Task: estimate the rev-vdW-DF2 result for HgP2 (P21/c, No. 14) (remark: doubtful: it includes the strain energy of another functional's geometry).
Answer: energy of formation 0.09 eV per atom

Task: estimate the DFT (PBEsol) result for TlScF4 (P4/mmm, No. 123) (+3% uniaxial strain parallel to [001]).
Answer: volume 18.1 Å³ per atom

Q: What does DFT (PBEsol) give for Hf8Mo4CN3 (P-3m1) (remark: without LO-TO splitting)?
A: The top optical phonon is 563 cm⁻¹.

Task: estimate the DFT (LDA) result for scandium orthoaluminate (ScAlO3) (R32, No. 155).
Answer: bulk modulus 226 GPa
As measured, ScAlO3 (orthorhombic perovskite, Pnma) has a bulk modulus of 218 GPa (298 K).

Task: estimate the WC result for Cs2PbSe3 (C2/m, No. 12) (under an applied pressure of 3 GPa).
Answer: calculated smallest direct gap 0.321 eV

Task: estimate the PET-MAD-S 1.6+D3(BJ) (machine-learned potential) result for Janus SnSSe (P3m1, No. 156).
Answer: bulk modulus 38 GPa

Task: estimate the PET-OMat-S+D3(BJ) (machine-learned potential) result for NaMg4LaAs4 (P2/m, No. 10).
Answer: volume 23.3 Å³ per atom

Q: What does DFT (PBEsol) give for dimolybdenum nitride (Mo2N) (I41/amd, No. 141) ((001)-plane biaxial strain: -2.4%)?
A: The lattice constant a is 4.115 Å, the lattice constant c is 8.149 Å, the density is 9.912 g/cm³, the mean distance to the nearest neighbour is 2.058 Å, the shortest distance from Mo to its first shell of neighbours is 2.058 Å and the longest distance from Mo to its first shell of neighbours is 2.101 Å.
Experiment gives unstrained Mo2N (tetragonal, I41/amd) a = 4.21, c = 8.06 Å. Experiment gives unstrained Mo2N (β, tetragonal, I41/amd) a density of 9.3 g/cm³.

Task: estimate the GFN1-xTB (tight binding) result for In2GaAl3P6 (P-4m2, No. 115) ((110)-plane biaxial strain: -3%).
Answer: energy relative to the unstrained cell 13.14 meV/atom and mean in-plane stress, positive in tension -3.165 GPa

Q: What does SCAN give for ordered Sn0.25Si0.75 (R3m, No. 160) (+3% uniaxial deformation along [0001], cell otherwise fixed)?
A: The energy relative to the unstrained cell is 10.71 meV/atom and the uniaxial stress, positive in tension is 4.827 GPa.

Task: estimate the hybrid DFT (HSE06) result for ordered AlTe0.5Se0.5 (P-6m2, No. 187) (+1.5% shear, axes [11-20] and [0001]).
Answer: calculated smallest direct gap 2.033 eV

Q: What does WC give for WRuN2 (Pmm2, No. 25)?
A: The density of states within about 0.2 eV of the Fermi level is 0.528 states/eV per atom and the mean Fermi velocity is 3.139 10⁵ m/s.

Task: estimate the PBEsol+U result for Cs3CoBr5 (I4/mcm, No. 140) (magnetic ordering: ferromagnetic).
Answer: largest spin moment on one atom 2.582 μB

Q: What does PET-OMat-S (machine-learned potential) give for GaBP2 (P-4m2, No. 115)?
A: The elastic constant C44 is 92.24 GPa.

Q: What does DFT (r2SCAN) give for Ti2N2O (Cmc21, No. 36) (remark: doubtful)?
A: The hole mass (harmonic mean over directions) is 1.848 m_e.

Task: estimate the PET-OMat-S (machine-learned potential) result for BiRuO3 (R3c).
Answer: shear modulus (Hill average) 53.99 GPa, Young's modulus (Hill average) 144.0 GPa, elastic constant C11 267.1 GPa, elastic constant C12 173.2 GPa, elastic constant C13 103.0 GPa and elastic constant C33 138.0 GPa

Q: What does PET-MAD-S 1.6 (machine-learned potential) give for ordered Sn0.4Ge0.6 (Cm, No. 8)?
A: The shear modulus (Hill average) is 28.12 GPa, the Young's modulus (Hill average) is 71.22 GPa, the Poisson's ratio (Hill average) is 0.266, the Vickers hardness (empirical estimate) is 4.246 GPa, the longitudinal speed of sound in a polycrystal is 4.025 km/s and the transverse speed of sound in a polycrystal is 2.272 km/s.

Q: What does PBE+U give for cubic perovskite yttrium monoaluminate?
A: The calculated band gap is 2.86 eV.

Q: What does MACE-MPA-0 (machine-learned potential) give for Ba2PbZrO6 (P4/mmm, No. 123)?
A: The bulk modulus is 119 GPa.

Q: What does DFT (PBEsol) give for ZrTi2CrC4 (C2/m, No. 12) ((001)-plane biaxial strain: +0.5%)?
A: The density of states within about 0.2 eV of the Fermi level is 0.436 states/eV per atom, the spin polarisation near the Fermi level is 42.62 %, the largest spin moment on one atom is 1.309 μB, the energy relative to the unstrained cell is 0.747 meV/atom and the mean in-plane stress, positive in tension is 2.582 GPa.

Task: estimate the CHGNet 0.3.0 (machine-learned potential) result for CuPt-ordered GaP0.5As0.5 (R3m, No. 160).
Answer: volume 22.0 Å³ per atom

Q: What does DFT (PBE) give for YCd4PO4 (P4/mmm, No. 123)?
A: The volume is 16.9 Å³ per atom.

Task: estimate the DFT (PBE) result for CdAs (Fm-3m, No. 225).
Answer: volume 22.5 Å³ per atom

Q: What does DFT (PBE) give for BIT (Bi4Ti3O12) (C2/m, No. 12) (ε_biax = +1.6% in the (001) plane, all other strains zero)?
A: The calculated band gap is 1.75 eV.
Experiment gives unstrained Bi4Ti3O12 (phase not stated) a band gap of 3.1 eV.